Computed values

Task: estimate the PBEsol ΔSCF on r2SCAN+rVV10 geometries result for a Cl atom (bonded to Si) of intact adsorbed Si(nPr)Cl3 on a-Al2O3 functionalized with OH at 7.2 groups/nm² (coverage 0.90 per nm²) (remark: not checked against measurements; one small patch, and a learned potential made the glass; the surface is metastable, as it has a lower form; at best metastable, as a reacted form is lower; a bond of the surface opens).
Answer: core-level Cl 2p3/2 binding-energy shift (relative to Cl bonded to Si in gaseous Si(nPr)Cl3) -1.32 eV

Task: estimate the PBEsol ΔSCF on r2SCAN+rVV10 geometries result for a Cl atom (bonded to Si of the surface) of reacted Cl2 (split into CH3Cl (with CH3 from the slab, with no bond to the surface) and Cl (on Si)) on trimethylsilylated α-cristobalite SiO2(101) (2.4 OSiMe3/nm², 2.4 OH/nm²) (coverage 0.61 per nm²) (remark: not checked against measurements; one of several forms of this termination; other products may be lower).
Answer: core-level Cl 2p3/2 binding-energy shift (relative to Cl bonded to Cl in gaseous Cl2) -3.53 eV

Task: estimate the HSE06 ΔSCF on r2SCAN+rVV10 geometries result for a Cl atom (bonded to Zr, and to Hf of the surface; one of 2 alike) of intact adsorbed ZrCl4 on hydroxylated (-111) face of monoclinic-phase HfO2 bearing 2.3 terminal and 2.3 bridging OH groups per square nanometer (coverage 0.76 per nm²) (remark: not checked against measurements; at best metastable, as a reacted form is lower; a bond of the surface opens).
Answer: core-level Cl 2p3/2 binding-energy shift (relative to Cl bonded to Zr in gaseous ZrCl4) -2.31 eV

Q: What does PBEsol ΔSCF on r2SCAN+rVV10 geometries give for a Cl atom (in Cl2Si; bonded to Si, and to Ru of the surface) of reacted SiH2Cl2 (split into Cl2Si (on Ru) and 2 × H (on Ru)) on bare Ru(0001) (coverage 0.99 per nm²) (remark: not checked against measurements; other products may be lower)?
A: The core-level Cl 2p3/2 binding-energy shift (relative to Cl bonded to Si in gaseous SiH2Cl2, after adding the adsorbate-free surface's work function) is -2.41 eV.